crystal	symmetry	system	experimental value	theory	energy of formation [eV per atom]
Ag2UCl6	P-6	-	-	r2SCAN+rVV10	-1.48
NaC4Bi2	P2_1/m	-	-	r2SCAN+rVV10	-0.02
LiBiW2O8	I-4	-	-	HSE	-1.95
LaAuO	P4/nmm	-	-	GGA-PBE	-2.22
PdRuF7	P21	-	-	r2SCAN+rVV10	-1.75
LaNI	C2/m	-	-	r²SCAN	-1.55
VOF	P4_12_12	-	-	r²SCAN	-2.94
α-quartz BeF2	P3121	-	formation enthalpy = -3.5474 eV/atom (quartz type, 298 K)	r2SCAN+U	-3.52
LiBiO2	P4mm	-	-	optB86b-vdW	-1.53
Co3Pt4Cu	P4/mmm	-	-	r²SCAN	-0.15
Li3AuS2	Ibam	-	-	HSE06+D3	-1.18
NaErCl4	P2/c	-	-	GGA-PBE	-2.18
RbGeBr3	R3m	-	-	r2SCAN+rVV10	-1.17
Mn4FeH	I4/m	-	-	r²SCAN	0.00
DyScS3	R32	-	-	r2SCAN+rVV10	-2.28
Sr2MnCrO6	P4/mmm	-	-	r2SCAN+U	-2.57
CsKKr4Te	P-6m2	-	-	r²SCAN	-0.40
InCrF3	P4/mmm	-	-	r2SCAN+U	-2.28
LiGaS2	Pna2_1	-	-	r2SCAN+rVV10	-1.19
TlCdVO4	Cc	-	-	r²SCAN	-1.88
CrI2	P312	-	CrI2 (Cmcm): formation enthalpy = -156.9 kJ/mol, or -0.5421 eV/atom (298.15 K)	r2SCAN+rVV10	-0.53
MnF3	I4/m	-	MnF3 (C2/c): formation enthalpy = -1071 kJ/mol (298.15 K)	r2SCAN+U	-2.77
Ti2Ga3	P4/m	-	-	GGA-PBE	-0.46
C14 MgCo2	P6_3/mmc	-	-	GGA-PBE	-0.02
OH2ICl	Cm	-	-	r2SCAN+D4	-0.69
LuCoBe	Pnma	-	-	r²SCAN	-0.11
ZrCo4Al8	I4/mmm	-	-	r²SCAN	-0.47
TiOS	P4/nmm	-	-	r2SCAN+rVV10	-2.26
NaPd2AlO6	Cmcm	-	-	r2SCAN+rVV10	-1.47
LiMnSi2O6	P2_1/c	-	-	r2SCAN+U	-2.74
NbO2	I4_1/amd	-	NbO2 (I41/a): formation enthalpy = -796.2 kJ/mol (298 K)	r²SCAN	-2.72
TaRe2B6	R-3m	without spin polarization	-	r²SCAN	-0.51